formula; space group; system; method; elastic Debye temperature [K]; expt.
Y2Cs2S3Te; P3m1; -; DFT-PBEsol; 243.3; -
CaInSe2; P4/mmm; -; DFT (LDA); 244.7; -
GaAl2Zr; I4/mmm; -; DFT-PBEsol; 511.3; -
Ca3STe2; I4/mmm; -; DFT-PBEsol; 291.9; -
Zn2NaCsSb2; P-3m1; -; DFT-PBEsol; 208.9; -
Pt2NbAl; P4/mmm; -; DFT (LDA); 333.4; -
CuYCaSi; F-43m; -; DFT-PBEsol; 357.6; -
YSc2InN4; Pmmm; -; DFT-PBEsol; 639.8; -
Co2CuAl3; Cmmm; -; DFT-PBEsol; 423.4; -
marcasite-type FeSe2; Pnnm; at 2 GPa; DFT-r2SCAN; 493.6; FeSe2 (Pnnm) at ambient pressure: Debye temperature 366 K (calorimetric, low-temperature limit)
In2Ga4AlSb7; Imm2; -; PET-OMAD-S+D3(BJ) (machine-learned potential); 223.0; -
InZrHf; I4mm; -; DFT-PBEsol; 250.4; -
Sc4InAl2N7; R3m; -; DFT-PBEsol; 785.4; -
HfCs2Se3; Cmcm; -; DFT-PBEsol; 129.5; -
GaPdPt2; Fmmm; -; MACE-MPA-0 (machine-learned potential); 238.0; -
InSiO3; P-31m; -; DFT-HSE06; 502.8; -